rearranged form of amorphous HfO2 with F, recoil ejection of HfF from the surface, kick along the outward normal to the group HfF as a whole with ligands that it shared with its neighbours, which has 4 Hf-O, 2 Hf-F and 1 F-Hf bonds to the surface and whose Hf lies 3.49 Å below the highest atom, 1.19 nm² cell at 0 K, one trajectory after a recoil of 26.12 eV, the departing fragment being the kicked atoms with any ligands that hung on them, less any that have broken away | r2SCAN molecular dynamics (remark: a learned potential made the glass) | rise of the departing fragment (at 231.98 fs) 6.53 Å | rise of the departing fragment (at 260.64 fs) 7.01 Å | rise of the departing fragment (at 292.29 fs) 7.50 Å